DFT results

Q: What does DFT (PBE) give for BGaP2 in P-4m2 (at 10 GPa)?
A: The V/N is 14.9 Å³ per atom.

Q: What does DFT (LDA) give for HfSn3S2Se6 in P3m1 (remark: doubtful: it includes the strain energy of another functional's geometry)?
A: The ΔEf is -0.64 eV per atom.

Task: estimate the MACE-MPA-0 (machine-learned potential) result for BaO3PdSr in Imm2 (at 12 GPa).
Answer: V/N 15.2 Å³ per atom

Q: What does DFT (PBE) give for Al2InNP2 in P3m1?
A: The computed band gap is 0.00 eV.

Task: estimate the DFT (PBEsol) result for LiZrIr2 in Fm-3m (at 2 GPa).
Answer: DOS within ~0.2 eV of EF 0.478 states/eV per atom and average vF 6.848 10⁵ m/s

Task: estimate the PET-OMat-S (machine-learned potential) result for GaN8Sc7 in C2/m (remark: without LO-TO splitting).
Answer: top zone-centre optical mode 633 cm^-1

Q: What does PBE+U give for Cd2Mn3O8 in C2/m?
A: The ΔEf is -1.75 eV per atom.

Task: estimate the PET-OMat-S (machine-learned potential) result for FeO6Sr2V in P4/mmm.
Answer: min. optical phonon freq. at Γ (imag. as negative) -271.7 cm^-1

Task: estimate the MACE-MPA-0 (machine-learned potential) result for CIn2S in P3m1 (+2% isotropic strain within the (0001) plane).
Answer: E_strain 5.639 meV per atom and mean in-plane stress σ∥ (positive = tensile) 2.071 GPa

Q: What does DFT (PBEsol) give for Pb8PdZn in C222 (+2.4% isotropic strain within the (010) plane)?
A: The V/N is 27.9 Å³ per atom.

Task: estimate the DFT (LDA) result for AgBr6K2Sb in Fm-3m (at 4 GPa).
Answer: V/N 29.3 Å³ per atom

Task: estimate the PBE+D3(BJ) result for Mg3Sn5O8 in P4mm.
Answer: V/N 17.2 Å³ per atom

Task: estimate the MACE-MPA-0+D3(BJ) (machine-learned potential) result for half-Heusler GeNiTi.
Answer: ΔEf -0.66 eV per atom

Q: What does DFT (PBEsol) give for MnPbS2 in C2/m?
A: The net magnetic moment μ is 0.00 Bohr magnetons per atom.

Task: estimate the DFT (r2SCAN) result for Li2Fe3TeO8 in P63mc (+4.5% biaxial strain in the (0001) plane).
Answer: largest single-site spin moment (m_max) 4.032 μ_B

Task: estimate the MACE-MPA-0 (machine-learned potential) result for Ba4InNbO8 in C2/m (+2% isotropic strain within the (100) plane).
Answer: E_strain 6.294 meV per atom and mean in-plane stress σ∥ (positive = tensile) 2.800 GPa

Task: estimate the DFT (PBEsol) result for N3Nb2Zr in Immm (+2% isotropic strain within the (001) plane).
Answer: DOS within ~0.2 eV of EF 0.436 states/eV per atom, E_strain 13.96 meV per atom and mean in-plane stress σ∥ (positive = tensile) 9.765 GPa

Task: estimate the rSCAN result for MoO4W in I-4m2 (at 5 GPa).
Answer: DOS within ~0.2 eV of EF 0.295 states/eV per atom

Q: What does SCAN give for CoHf2Ni2Si4 in Imm2 (at 5 GPa)?
A: The DOS within ~0.2 eV of EF is 0.579 states/eV per atom.

Q: What does DFT (PBEsol) give for GaInN2 in P3m1 (remark: without LO-TO splitting)?
A: The top zone-centre optical mode is 646 cm^-1.

Q: What does DFT (PBE) give for OPb6Te5 in C2/m (-1.2% isotropic strain within the (001) plane)?
A: The maximum distance from O to its first-shell neighbors is 2.322 angstrom and the strain perpendicular to the (001) plane is 0.667 %.

Q: What does PBE0@PBE give for NaTlO in P63mc (-0.5% biaxial strain in the (0001) plane)?
A: The computed lowest direct band-gap energy E_dir is 3.358 eV.

Task: estimate the AM05 result for CaKNbO6Zr in F-43m (remark: without LO-TO splitting).
Answer: top zone-centre optical mode 890 cm^-1

Task: estimate the rev-vdW-DF2 result for CNTi4 in I-4m2 (-1% isotropic strain within the (001) plane).
Answer: DOS within ~0.2 eV of EF 0.509 states/eV per atom